Calculated properties

reactant complex of the gas-phase abstraction ScCp2Cl + GeH3 → ScCp2 + GeH3Cl, doublet state | ωB97X-D3(BJ) | r(Sc–Cl) of the scissile bond: 2.43 angstrom | Sc-Cl Mayer bond order (bond broken by the reaction): 0.85 | separation of the germanium and chlorine atoms between which the reaction forms a bond: 2.86 angstrom | Mayer bond order (MBO) of the Ge–Cl bond created during the reaction: 0.20